| Compound | System | Functional | Remark | Outward kinetic energy left to the F once it has escaped (estimated after a recoil of 5.296 eV) [eV] | Outward kinetic energy left to the F once it has escaped (estimated after a recoil of 7.229 eV) [eV] |
|---|---|---|---|---|---|
| Mo(110), with half a layer of O in threefold hollows (2×1), then modified (added F: 3.6 per nm²) | recoil ejection of F from the surface, outermost F atom with 3 F-Mo bonds to the surface, recoil along the outward surface normal, 1.12 nm² cell, 0 K | r²SCAN molecular dynamics | not checked against measurements | 0.19 | 2.16 |